Computed values

When LiRuO4 in Cmcm is calculated with DFT (r2SCAN), the average QTAIM atomic volume of Li is 3.1 Å^3, the average QTAIM atomic volume of Ru is 11.5 Å^3 and the average QTAIM atomic volume of O is 15.4 Å^3. We ran DFT (r2SCAN) on rhombohedral BaPd4In2Sn intermetallic in R-3m and found that its number of electrons in occupied 5p states per Ba atom is 6.0, its band center ε_5p − E_F of occupied Ba states is -13.70 eV, its number of electrons in occupied 4d states per Pd atom is 9.4, its band center ε_4d − E_F of occupied Pd states is -3.10 eV, its number of electrons in occupied 5s states per In atom is 1.3 and its band center ε_5s − E_F of occupied In states is -5.71 eV.